First-principles data

Calculations on the As_2O≡Ga• defect near the interface of Al2O3 on cation-ended In0.5Ga0.5As(001) (0.5 Å into the In0.5Ga0.5As from interface 2, the lower cation-terminated (001) face of In0.5Ga0.5As against Al2O3, total charge 0, reaction: among the atoms of Ga-H + H′2, a step that breaks In-H and H-H and forms Ga-H, In-O and H-H) with HISS (remark: one path at one site in one model; the reactants have a lower arrangement; not checked against measurements) yield an energy of the initial state relative to the neutral passivated site alone and H2 in the gas of 0.85 eV. With HISS, we obtain for an Ga3≡N• dangling bond near the SiO2/polar GaN interfaces (0.8 Å into the GaN from interface 2, the N face, (000-1), of GaN against SiO2, total charge 0, reaction: N-H + H′2 → N-H′ + HH′) (remark: one path at one site in one model; not checked against measurements) an energy of the initial state relative to the neutral passivated site alone and H2 in the gas of -0.01 eV, an energy of the transition state relative to the neutral passivated site alone and H2 in the gas of 2.45 eV and an energy of the final state relative to the neutral passivated site alone and H2 in the gas of -0.01 eV.